DFT results

We ran DFT (r2SCAN) on V_O near the a-HfO2/a-In3GaZn2O8 interface (6.3 Å into the amorphous In3GaZn2O8 from interface 2, total charge +1, reaction: H in the O vacancy → the vacancy + H on a nearby anion) (remark: one path at one site in one model; the products have a lower arrangement; not checked against measurements) and found that its Ea,rev is 1.20 eV and its ΔE_rxn is 0.11 eV.
We ran RPBE//r2SCAN+rVV10 on the etch step (*Si)SiF3 + HF(g) + H2O(g) → *SiH + H2O(g) + SiF4(g) (HF breaking the last Si-Si back bond, with H2O as the proton's relay; once the site has reacted with 2 HF) on (2×1)-reconstructed Si0.5Ge0.5(100) surface with each dimer atom terminated by one hydrogen atom (at the Si that starts bonded to F at 1.58, F at 1.59, F at 1.59 and Si at 2.33 Å, whose 2.33 Å bond breaks, 1.22 nm² cell) (remark: r2SCAN+rVV10 missed its lab check on barriers; a higher saddle may lie on the way; may include the relief of strain in an etched pit; one random arrangement of the alloy; the saddle covers only a later part of the step; the saddle covers only part of the step) and found that its backward barrier from the surface-bound products is 3.12 eV.
We ran HSE06-D3(BJ)//r2SCAN+rVV10 on the reaction O-Hf(NEt2)3* → O-Hf(NEt2)(NEtCHMe)* + HNEt2 (hydrogen transfer between ligands; following O-H* + Hf(NEt2)4 → O-Hf(NEt2)3* + HNEt2; the grafted Hf is bonded to one O and one OH of the surface) on α-cristobalite SiO2(101) with 4.9 single silanols per nm² (1.63 nm² cell) (remark: not checked against measurements; other bonds change too) and found that its backward barrier from the adsorbed products is 0.76 eV and its Ea,overall incl. desorption (largest energy increase from any state to a later one) is 1.84 eV.
We ran HISS on V_O near the a-HfO2/a-InGaZn4O7 interface (2.7 Å into the amorphous InGaZn4O7 from interface 1, total charge 0, reaction: the O vacancy + H2 → 2 H on its cations) (remark: one path at one site in one model; may include a change elsewhere in the stack; not checked against measurements) and found that its Ea,rev is 1.75 eV.
When the etch step (*Si)2(*SiCl)SiCl → (*Si)2SiCl2 + *Si (Cl moving from its neighbour; once the site has reacted with 1 Cl2) on clean silicon (100) surface with buckled Si-Si dimers and p(2×2) periodicity (1.18 nm² cell) is calculated with RPBE//r2SCAN+rVV10 (remark: r2SCAN+rVV10 missed its lab check on barriers; the product is barely a minimum), the reverse reaction barrier is -0.01 eV.
When a Si dangling bond (three O back bonds) near the SiO2/Si(001) interface (model 2) (2.6 Å into the amorphous SiO2 from interface 1, total charge +1, reaction: Si-H + H on an anion → bare Si + H2) is calculated with HISS (remark: one path at one site in one model; the same calculation in HSE06 missed its lab check), the Ea,rev is 0.42 eV.
When intact Hf–O bond near the amorphous HfO2/amorphous InGa3Zn2O8 interface (3.0 Å into the amorphous HfO2 from interface 1, total charge 0, reaction: Hf-O + H2O → Hf-OH + H-O) is calculated with DFT (r2SCAN) (remark: one path at one site in one model; a route with other bond changes is lower; may include a change elsewhere in the stack; the products have a lower arrangement; not checked against measurements), the Ea,rev is 0.79 eV.
When a threefold-coordinated As with a dangling bond (bonded to three Ga) near the HfO2/GaAs(110) interface (1.3 Å into the GaAs from interface 1, the upper (110) face of GaAs against HfO2, total charge 0, reaction: As• + H2 → As-H + H) is calculated with HISS (remark: one path at one site in one model; the released atom ends up bonded, not free; an end point may not be fully relaxed; not checked against measurements), the Ea,rev is 0.15 eV.
When an N dangling bond (backed by three Si) near the interface of Si3N4 on Si(111) (5.2 Å into the amorphous Si3N4 from interface 1, total charge 0, reaction: N• + H2 → N-H + H) is calculated with RPBE (remark: one path at one site in one model; not checked against measurements), the Ea,rev is 0.00 eV.
We ran DFT (r2SCAN) on a Si DB backed by three C atoms near the interface of SiO2 with the polar faces of 4H-SiC, interface model 3 (0.6 Å into the 4H-SiC from interface 1, the Si face, (0001), of 4H-SiC against SiO2, total charge 0, reaction: Si• + H2 → Si-H + H) (remark: one path at one site in one model; the released atom ends up bonded, not free; the same calculation in HSE06 missed its lab check) and found that its Ea,rev is 2.16 eV.
We ran DFT (r2SCAN) on model 2 of the a-SiO2/a-InGaZnO4 interface with a nearby oxygen vacancy (6.6 Å into the amorphous InGaZnO4 from interface 1, total charge +2, reaction: H in the O vacancy + H on a nearby anion → the vacancy + H2) (remark: one path at one site in one model; the end is hardly a minimum; not checked against measurements) and found that its Ea,rev is 0.01 eV.
When an N dangling bond (backed by two Si) near the interface of Si2N2O on Si(001) (0.9 Å into the amorphous Si2N2O from interface 1, total charge +1, reaction: among the atoms of N-H + H on an anion, a step that breaks Si-H, Si-Si, Si-H and N-H and forms Si-Si, Si-N and H-H) is calculated with HISS (remark: one path at one site in one model; a more direct path may be much lower; an end point may not be fully relaxed; more than one step, with one saddle converged; not checked against measurements), the Ea,rev is 1.05 eV.
When the etch step *AlCl + *OH + HCl(g) → *AlCl-Cl + H2O(g) (HCl turning OH into H2O) on chlorinated α-Al2O3(0001), with 5.1 terminal Cl and 5.1 bridging OH per nm² (1.37 nm² cell) is calculated with HSE06-D3(BJ)//r2SCAN+rVV10 (remark: not checked against measurements; the product is barely a minimum), the backward barrier from the adsorbed product state is 0.02 eV.
We ran DFT (r2SCAN) on a regular Si-Si bond near the interface of SiO2 on Si0.5Ge0.5(001) strained to Si (1.6 Å into the Si0.5Ge0.5 from interface 1, total charge 0, reaction: Si-Si + H2 → Si-H + H-Si) (remark: one path at one site in one model; not checked against measurements) and found that its Ea,rev is 1.57 eV.
When the etch step (*N)3Si(NH2) + HF(g) → (*N)2SiF(NH2) + *NH (HF breaking the Si-N back bond) on amorphous Si3N4 slab bearing 4.3 NH2 and 4.3 NH per square nanometer of surface (at the Si that starts bonded to N at 1.72, N at 1.75, N at 1.77 and N at 1.77 Å, whose 1.77 Å bond breaks, 1.16 nm² cell) is calculated with r2SCAN+rVV10 (remark: this method missed its lab check on barriers; a higher saddle may lie on the way; its edge-sharing tetrahedra may be unusually reactive; one patch of a glass that a learned potential made; one site of one small amorphous model; the saddle covers only a later part of the step; the saddle covers only part of the step; the surface is metastable, as it has a lower form), the Ea,rev is 2.12 eV.
When the etch step *Ga + *OH + HCl(g) → *Ga-Cl + H2O(g) (HCl turning OH into H2O) on GaN(0001) with a mixed termination of 75% Ga–OH and 25% Ga–H2O (1.05 nm² cell) is calculated with HSE06-D3(BJ)//r2SCAN+rVV10 (remark: not checked against measurements; a higher saddle may lie on the way; other bonds change too; the polar slab has an unscreened field; the saddle covers only a later part of the step; the saddle covers only part of the step; the saddle may be that of another motion; the surface is metastable, as it has a lower form), the backward barrier from the adsorbed product state is 0.17 eV.
When a Si dangling-bond defect with one Si-Ge and two Si-Si back bonds near the interface between nitrided SiO2 and (110)-oriented Si0.75Ge0.25 epitaxially strained to Si (0.6 Å into the Si0.75Ge0.25 from interface 1, total charge 0, reaction: Si• + H2 → Si-H + H) is calculated with LC-ωPBE (remark: one path at one site in one model; the released atom ends up bonded, not free; an end point may not be fully relaxed; more than one step, with one saddle converged; the path dips below its end; the same calculation in HSE06 missed its lab check), the Ea,rev is 0.57 eV.
We ran hybrid DFT (HSE06) on V_O near the a-HfO2/a-Al2O3 interface (5.5 Å into the amorphous HfO2 from interface 1, total charge +2, reaction: H in the O vacancy + H on a nearby anion → the vacancy + H2) (remark: one path at one site in one model; not checked against measurements) and found that its Ea,rev is 0.25 eV.
We ran r2SCAN+rVV10 on the etch step Cl2(g) → Cl (on 1 Hf and 1 O) + Cl (on 2 Hf) (Cl2 breaking its Cl-Cl bond) on HfO2(001) (monoclinic phase, bare surface) (1.06 nm² cell) (remark: not checked against measurements; a barrierless path may exist; a higher saddle may lie on the way; the saddle covers only a later part of the step; the saddle covers only part of the step; the saddle may be that of another motion; the surface is metastable, as it has a lower form) and found that its reverse reaction barrier is 0.47 eV.
We ran ωB97M-V//r2SCAN+rVV10 on the etch step *In + *OH + HF(g) + NH3(g) → *In-F + H2O(g) + NH3(g) (HF turning OH into H2O, with NH3 as the proton's relay, with its F going to In) on amorphous InGaZnO4 with 6.9 OH per nm² (1.16 nm² cell) (remark: not checked against measurements; a barrierless path may exist; a higher saddle may lie on the way; one patch of a glass that a learned potential made; the saddle covers only a later part of the step; the saddle covers only part of the step; the surface is metastable, as it has a lower form) and found that its backward barrier from the adsorbed product state is 0.22 eV.
When threefold-coordinated Si atom bonded to two Si and one O, close to the HfSiO4/Si(001) interface (0.6 Å into the Si from interface 2, the lower (001) face of Si against HfSiO4, total charge 0, reaction: Si• + H2O → Si-OH + H) is calculated with hybrid DFT (HSE06) (remark: one path at one site in one model; the bonds that change differ from those named; the released atom ends up bonded, not free; the products have a lower arrangement; not checked against measurements), the Ea,rev is 0.70 eV.
We ran HSE06-D3(BJ)//r2SCAN+rVV10 on the etch step NF3(g) → F (on 1 Ti) + NF2 (on 1 Ti), where the NF2 is held only through its F, with no bond from its N to the surface (NF3 breaking its N-F bond) on bare tetragonal SrTiO3(001), TiO2-ended (1.21 nm² cell) (remark: not checked against measurements; a far lower form of the product probably exists; its electronic state is in doubt) and found that its reverse reaction barrier is 0.80 eV.
We ran LC-ωPBE on Si dangling-bond defect backed by Ge, O and Si, one each, near the interface of HfO2/SiO2 on Si0.75Ge0.25(001) strained to Si (0.6 Å into the Si0.75Ge0.25 from interface 1, the upper (001) face of Si0.75Ge0.25 against SiO2, total charge 0, reaction: Si• + NH3 → Si-NH2 + H) (remark: one path at one site in one model; the bonds that change differ from those named; the released atom ends up bonded, not free; the products have a lower arrangement; not checked against measurements) and found that its Ea,rev is 0.42 eV.
When a threefold-coordinated N with a dangling bond (bonded to three Ga) near the HfO2/GaN(0001) interface (1.1 Å into the GaN from interface 2, the N face, (000-1), of GaN against HfO2, total charge 0, reaction: N• + H2 → N-H + H) is calculated with HISS (remark: one path at one site in one model; the released atom ends up bonded, not free; may include a change elsewhere in the stack; not checked against measurements), the Ea,rev is 1.54 eV.
When non-defect O atom near the interface of a-In3GaZn2O8 with an a-Al2O3 overlayer (4.2 Å into the amorphous In3GaZn2O8 from interface 2, total charge +1, reaction: O-H → H on another O, sought towards the channel's middle) is calculated with HISS (remark: one path at one site in one model; the products have a lower arrangement; not checked against measurements), the Ea,rev is 0.56 eV and the ΔE_rxn is -0.25 eV.
We ran rev-vdW-DF2//r2SCAN+rVV10 on the etch step *AlF + *N + HF(g) + HF(g) → *AlF-F + *N-H + HF(g) (HF splitting its H-F bond over AlF and N, with a second HF as the proton's relay) on AlN(10-10) surface passivated with one fluorine atom on every top-layer aluminum and one hydrogen atom on every top-layer nitrogen (0.93 nm² cell) (remark: not checked against measurements; a higher saddle may lie on the way; the saddle covers only a later part of the step; the saddle covers only part of the step) and found that its activation barrier in the backward direction from an intermediate is 0.96 eV.
We ran HSE06-D3(BJ)//r2SCAN+rVV10 with a CCSD(T) cluster correction on the reaction SiH3(g) + Cl* → SiH3Cl(g) (abstraction by a radical) at a surface Ge atom on chlorine-passivated germanium (111) surface (1.25 nm² cell) (remark: r2SCAN+rVV10 missed its lab check on barriers; its electronic state is in doubt) and found that its backward barrier from the adsorbed products is 1.53 eV and its Ea,overall incl. desorption (largest energy increase from any state to a later one) is 0.36 eV.
We ran hybrid DFT (HSE06) on V_O near the a-Al2O3/a-InGaZnO4 interface (1.2 Å into the amorphous Al2O3 from interface 1, total charge +1, reaction: H in the O vacancy → the vacancy + H on a nearby anion) (remark: one path at one site in one model; the products have a lower arrangement; not checked against measurements) and found that its Ea,rev is 0.94 eV.
When a threefold-coordinated N with a dangling bond (bonded to three Ga) near the Al2O3/GaN(0001) interface (1.0 Å into the GaN from interface 2, the N face, (000-1), of GaN against Al2O3, total charge +1, reaction: among the atoms of N-H + H on an anion, a step that breaks N-H, O-H, Al-O, Al-O and Al-O and forms N-H, O-Al and O-H) is calculated with DFT (r2SCAN) (remark: one path at one site in one model; a more direct path may be much lower; more than one step, with one saddle converged; not checked against measurements), the Ea,rev is 1.43 eV.
We ran r2SCAN+rVV10 on the reaction O-Hf(C5H5)(NMe2)2* + H2O → O-Hf(C5H5)(NMe2)(OH)* + HNMe2 (co-reactant's ligand exchange; following O-H* + HfCp(NMe2)3 → O-Hf(C5H5)(NMe2)2* + HNMe2; the grafted Hf is bonded to one O of the surface) on amorphous Ta2O5 surface bearing 4.7 OH groups per nm² (1.27 nm² cell) (remark: this method missed its lab check on barriers; a higher saddle may lie on the way; a lower path may exist; one patch of a glass that a learned potential made; other bonds change too; the barrier may be largely the molecule's release from another site) and found that its backward barrier from the adsorbed products is 0.97 eV and its Ea,overall incl. desorption (largest energy increase from any state to a later one) is 1.34 eV.
When the etch step *SnF + *O + HF(g) + HF(g) → *SnF-F + *O-H + HF(g) (HF splitting its H-F bond over SnF and O, with a second HF as the proton's relay) on fluorinated rutile SnO2(110), with 4.7 terminal F and 4.7 bridging F per nm² (1.29 nm² cell) is calculated with r2SCAN+rVV10 (remark: not checked against measurements; a higher saddle may lie on the way; other bonds change too; sensitive to the slab's thickness; the product isn't quite the equation's; the saddle covers only a later part of the step; the saddle covers only part of the step), the backward barrier from the surface-bound products is 0.11 eV.
When the etch step (*NH)(*O)SiF2 + HF(g) + H2O(g) → (*O)SiF3···*NH2 + H2O(g) (HF adding across the Si-N back bond, with H2O as the proton's relay; once the site has reacted with 1 HF) on NH2/OH/NH-terminated a-Si2N2O (1.7, 3.4 and 3.4 groups/nm², respectively) (at the Si that starts bonded to F at 1.58, F at 1.60, O at 1.62 and N at 1.68 Å, 1.18 nm² cell) is calculated with rev-vdW-DF2//r2SCAN+rVV10 (remark: r2SCAN+rVV10 missed its lab check on barriers; a lower path may exist; its edge-sharing tetrahedra may be unusually reactive; one patch of a glass that a learned potential made; one site of one small amorphous model; other bonds change too; the surface is metastable, as it has a lower form), the backward barrier from the surface-bound products is 1.37 eV.